{"formula": "amorphous InGaZnO4 quenched at 270 K/ps", "case": "In atom (bonded to 6 O; 3.69 Å from the defect) at an O vacancy holding two H (charge +2; as one H on metal and a hydroxyl; the missing O was bonded to 1 In, 1 Ga and 2 Zn; nearest metals Ga at 1.8 Å, Zn at 2.1 Å, In at 2.3 Å, Zn at 2.5 Å and Zn at 3.3 Å)", "xc": "LAK on r²SCAN geometries", "remark": "such values missed their lab check, which had only other elements; a learned potential made the glass", "¹¹⁵In NMR quadrupolar coupling parameter C_Q [MHz]": 166}